DFT results

Q: What does G0W0@r2SCAN give for Sr₅Nb₃O₁₂F (P6₃/m)?
A: The calculated band gap by G0W0 is 6.75 eV.